Formula	Symmetry	Case	Method	Remark	ω$_{max}$(Γ) [1/cm]
Al$_4$NSb$_3$	I$\bar{4}$2m	+1.5% uniaxial strain along [110]	MACE-MPA-0 (machine-learned potential)	without LO-TO splitting	498